Calculated properties

Formula & Space group & System & Theory & Remark & Result \\
\hline
TiAsTe4 & P2/m & - & HSE06+D3(BJ) & doubtful: it includes the strain energy of another functional's geometry & enthalpy of formation -0.32 eV per atom \\
AuCu2Al & P4/mmm & at the lattice parameters of PdCu2Al & DFT-PBEsol & - & elastic modulus C13 164.6 GPa; elastic modulus C33 251.8 GPa; elastic modulus C44 84.85 GPa; Voigt-Reuss-Hill Poisson ratio ν_VRH 0.373 \\
Rh2Pd3 & R-3m & - & PET-OMat-S (machine-learned potential) & - & elastic modulus C44 53.92 GPa; Voigt-Reuss-Hill Poisson ratio ν_VRH 0.334; aggregate compressional wave velocity VP 4.827 km s⁻¹; polycrystalline shear wave velocity 2.410 km s⁻¹; elastic-constant Debye temperature TD 328.1 K \\
Sc3Au2Cu & P-3m1 & - & MACE-MPA-0 (machine-learned potential) & without LO-TO splitting & highest phonon wavenumber at q = 0 (without LO–TO splitting) 184 cm^-1 \\